Zr$_2$AuAg (No. 139) | hybrid DFT (HSE06) | density of states within about 0.2 eV of the Fermi level: 0.879 states/eV per atom | mean Fermi velocity: 5.718 10⁵ m/s